{"compound": "hcp ruthenium (0001)", "system": "8.5 Å film", "method": "LDA (VWN)", "remark": "doubtful: it includes the strain energy of another functional's geometry", "surface energy γ [J/m^2]": 3.23}
{"compound": "AlPO4 (aluminum phosphate)", "space_group": "P21", "system": "(001) face, 9.0 Å film", "method": "SevenNet-l3i5 (machine-learned potential)", "surface energy γ [J/m^2]": 0.89}
{"compound": "In (indium)", "space_group": "Fm-3m", "system": "(001) face, 9.2 Å film", "method": "PET-OMAD-S (machine-learned potential)", "surface energy γ [J/m^2]": 0.45, "experimental value": "In (phase not stated): mean surface energy 0.674 J/m² (high temperature, printed temperature unit doubtful)"}
{"compound": "baddeleyite-type titanium dioxide (001)", "system": "5.0 Å film", "method": "PET-MAD-S 1.6 (machine-learned potential)", "surface energy γ [J/m^2]": 0.83, "experimental value": "TiO2 (rutile, P42/mnm): mean surface energy 2.2 J/m² (surface enthalpy)"}
{"compound": "Cd2ZnS2Se", "space_group": "I-4m2", "system": "(100) surface, 6.1 Å film", "method": "TPSS", "remark": "doubtful: it includes the strain energy of another functional's geometry", "surface energy γ [J/m^2]": 0.34}
{"compound": "Pb2SSe (11-20)", "space_group": "R-3m", "system": "4.3 Å film", "method": "DFT-LDA", "remark": "doubtful: it includes the strain energy of another functional's geometry", "surface energy γ [J/m^2]": 0.33}
{"compound": "CdInO4Sc (11-20)", "space_group": "R3m", "system": "5.2 Å film", "method": "DFT-LDA", "remark": "doubtful: it includes the strain energy of another functional's geometry", "surface energy γ [J/m^2]": 1.30}
{"compound": "YIn2N3", "space_group": "Immm", "system": "(010) surface, 9.7 Å film", "method": "r²SCAN", "remark": "doubtful: it includes the strain energy of another functional's geometry", "surface energy γ [J/m^2]": 0.99}
{"compound": "PbCl2 (lead chloride)", "space_group": "Fm-3m", "system": "(110) face, 12.2 Å film", "method": "r²SCAN", "remark": "doubtful: it includes the strain energy of another functional's geometry", "surface energy γ [J/m^2]": 0.22}
{"compound": "AlCuNi (11-20)", "space_group": "P3m1", "system": "6.7 Å film", "method": "GGA-PBEsol", "surface energy γ [J/m^2]": 1.83}
{"compound": "EuF2 (europium(II) fluoride)", "space_group": "Fm-3m", "system": "(111) face, 13.3 Å film", "method": "SevenNet-0 (machine-learned potential)", "surface energy γ [J/m^2]": 0.30}
{"compound": "tetra-auricupride (AuCu)", "system": "(110) face, 6.1 Å film", "method": "PET-OMAD-S (machine-learned potential)", "surface energy γ [J/m^2]": 1.44}
{"compound": "AlCoNi (110)", "space_group": "F-43m", "system": "9.7 Å film", "method": "GGA-PBE", "surface energy γ [J/m^2]": 1.40}
{"compound": "As2GaIn (11-20)", "space_group": "P3m1", "system": "4.1 Å film", "method": "r²SCAN", "surface energy γ [J/m^2]": 0.44}
{"compound": "ZrN", "space_group": "P63/mmc", "system": "(10-10) surface, 5.5 Å film", "method": "PET-OMat-S (machine-learned potential)", "surface energy γ [J/m^2]": 1.52}
{"compound": "InAlO3", "space_group": "Cc", "system": "(010) surface, 9.1 Å film", "method": "GGA-PBEsol", "surface energy γ [J/m^2]": 1.29}
{"compound": "Ag4O4W (001)", "space_group": "I4/mmm", "system": "9.7 Å film", "method": "GGA-PBEsol", "remark": "doubtful: it includes the strain energy of another functional's geometry", "surface energy γ [J/m^2]": 0.30}
{"compound": "hcp lead (10-10)", "system": "12.0 Å film", "method": "GGA-PBEsol", "surface energy γ [J/m^2]": 0.38, "experimental value": "Pb (Fm-3m): mean surface energy 0.56 J/m² (generally measured just below the melting point)"}
{"compound": "MgS5Zn4 (11-20)", "space_group": "R3m", "system": "3.9 Å film", "method": "GGA-PBEsol", "remark": "doubtful: it includes the strain energy of another functional's geometry", "surface energy γ [J/m^2]": 0.44}
{"compound": "Hg2In", "space_group": "I4/mmm", "system": "(100) surface, 3.7 Å film", "method": "PBE+D3", "surface energy γ [J/m^2]": 0.54}
{"compound": "CdZnSeTe", "space_group": "P3m1", "system": "(11-20) surface, 8.7 Å film", "method": "PBE+D3(BJ)", "remark": "doubtful: it includes the strain energy of another functional's geometry", "surface energy γ [J/m^2]": 0.39}
{"compound": "NbPt2 (010)", "space_group": "Immm", "system": "8.0 Å film", "method": "GGA-PBE", "surface energy γ [J/m^2]": 2.59}
{"compound": "Si4TiZr (110)", "space_group": "F222", "system": "6.4 Å film", "method": "WC", "remark": "doubtful: it includes the strain energy of another functional's geometry", "surface energy γ [J/m^2]": 2.30}
{"compound": "SnC (tin carbide)", "space_group": "Fm-3m", "system": "(001) face, 9.5 Å film", "method": "GGA-PBE", "remark": "doubtful: it includes the strain energy of another functional's geometry", "surface energy γ [J/m^2]": 0.51}
{"compound": "theta-alumina (001)", "system": "21.7 Å film", "method": "PBE+D3", "remark": "doubtful: it includes the strain energy of another functional's geometry", "surface energy γ [J/m^2]": 1.80, "experimental value": "Al2O3 (phase not stated): mean surface energy 0.905 J/m² (face)"}
{"compound": "CaGeSi (11-20)", "space_group": "R3m", "system": "11.7 Å film", "method": "PET-OMat-S (machine-learned potential)", "surface energy γ [J/m^2]": 0.86}
{"compound": "CuLiS (101)", "space_group": "P42/mmc", "system": "9.5 Å film", "method": "PET-OMat-S (machine-learned potential)", "surface energy γ [J/m^2]": 0.27}
{"compound": "WP (tungsten phosphide)", "space_group": "P-6m2", "system": "(11-20) face, 9.6 Å film", "method": "DFT-LDA", "remark": "doubtful: it includes the strain energy of another functional's geometry", "surface energy γ [J/m^2]": 2.82}
{"compound": "CoPd (11-20)", "space_group": "R-3m", "system": "6.7 Å film", "method": "MEAM (force field)", "surface energy γ [J/m^2]": 2.04}
{"compound": "pyrite iridium ditelluride (001)", "system": "13.1 Å film", "method": "PET-OMat-S (machine-learned potential)", "surface energy γ [J/m^2]": 0.35}
{"compound": "SnSiO4", "space_group": "Pmn21", "system": "(100) surface, 4.4 Å film", "method": "PET-MAD-S 1.6 (machine-learned potential)", "surface energy γ [J/m^2]": 1.77}
{"compound": "α-molybdenum digermanide (001)", "system": "17.1 Å film", "method": "GGA-PBE", "remark": "doubtful: it includes the strain energy of another functional's geometry", "surface energy γ [J/m^2]": 2.17}